Calculations on the (010) surface of Os2P2NCl (Pc) (film thickness 11.2 Å) with PBE yield a calculated band gap of 0.0 eV.